Computed values

Task: estimate the DFT (PBEsol) result for tetragonal Al4Ni2PtCo (I4mm).
Answer: bulk modulus 183 GPa

Q: What does r2SCAN meta-GGA give for tetragonal NiPt2Hf (I4/mmm)?
A: The bulk modulus is 230 GPa.

Q: What does rev-vdW-DF2 give for rhombohedral AlSCl (R3m)?
A: The bulk modulus is 28 GPa.

Q: What does PET-OMat-S (machine-learned potential) give for hexagonal GaNi2Ba (P63/mmc)?
A: The bulk modulus is 59 GPa.

Q: What does r2SCAN meta-GGA give for SrIn2 (P6/mmm) (remark: doubtful: it relaxed to a cell whose proportions differ from the given one's by over 8%)?
A: The bulk modulus is 27 GPa.

Task: estimate the DFT-LDA result for rhombohedral silicon monoarsenide (R3m).
Answer: bulk modulus 39 GPa

Task: estimate the DFT (PBEsol) result for CsLiHgTe2 (I-4m2).
Answer: bulk modulus 21 GPa

Q: What does PET-OMAD-S (machine-learned potential) give for monoclinic CuRu3Ti4 (C2/m)?
A: The bulk modulus is 184 GPa.

Q: What does r2SCAN+D3(BJ) give for monoclinic SnIrSe4 (P2/m)?
A: The bulk modulus is 57 GPa.

Q: What does PET-OMat-S (machine-learned potential) give for hexagonal InMo3C2 (P63/mmc)?
A: The bulk modulus is 175 GPa.

Task: estimate the PET-OMat-S (machine-learned potential) result for MgZn4SSe4 (I-4m2) (on the lattice of CdZn4SSe4).
Answer: bulk modulus 50 GPa

Q: What does MACE-MPA-0 (machine-learned potential) give for orthorhombic GaFe3N (Cmcm)?
A: The bulk modulus is 148 GPa.